Calculations on Cu4SnSiS6 (Cm) with optB86b-vdW (remark: doubtful: it includes the strain energy of another functional's geometry) yield a ΔH_mix relative to Cu2SiS3 (Imm2) and Cu2SnS3 (Imm2) of 3.961 meV per atom.